formula	space group	case	functional	remark	result
low quartz (O$_2$Si)	-	complex formed by hafnium substituting for silicon and a vacant oxygen site, charge 0, atom: O with 1 Si at 1.61 Å and 1 Hf at 1.90 Å, 1.9 Å from the defect	DFT (r2SCAN)	the vacancy's electrons may be shared out unevenly	QTAIM atomic charge of O in the ground state -1.41 e; Δq$_{Bader}$(O) relative to the pristine bulk 0.21 e
amorphous HfO$_2$ bearing 6.7 OH groups per square nanometer	-	surface O atom (bonded to H and Hf, and to Hf of the adsorbate; level with the adsorbate-free surface's top heavy atom; one of 2 alike) beside intact adsorbed HfBr4, adsorbed at a surface density of 0.84 × 10¹⁴ per cm²	r²SCAN on r²SCAN+rVV10 geometries	one small patch, and a learned potential made the glass	atoms-in-molecules (AIM) charge on O in the ground state -1.33 e; q$_{Bader}$(O) with the core hole (hole charge included) -0.82 e
alpha-Al$_2$O$_3$	R$\bar{3}$c	palladium substituting for aluminum, charge +1, atom: O with 3 Al at 1.89 to 2.04 Å and 1 Pd at 1.99 Å, 2.0 Å from the defect	DFT (r2SCAN)	-	QTAIM atomic charge of O in the ground state -1.38 e; Δq$_{Bader}$(O) relative to the pristine bulk 0.29 e
monoclinic GaInO$_4$Zn	P2/m	complex formed by magnesium substituting for zinc and tungsten substituting for indium, q = +3 defect on the In lattice site with d(In–O) = 2.15–2.21 Å (×6), Ga/Zn row-ordered model	DFT (r2SCAN)	-	Bader charge on a single O atom at 0.8 Å from the defect centre -1.22 e; Bader charge on a single O atom at 2.1 Å from the defect centre -1.35 e; mean QTAIM charge q(O) of 2 atoms 2.4 Å from the centre of the defect -1.27 e; Bader charge on a single O atom at 2.9 Å from the defect centre -1.37 e; Bader charge on a single In atom at 2.9 Å from the defect centre 1.94 e; mean QTAIM charge q(O) of 2 atoms 3.0 Å from the centre of the defect -1.19 e